First-principles data

tetragonal LaRhSbO (space group P4/nmm, #129) by r²SCAN => volume per atom 20.2 Å³ per atom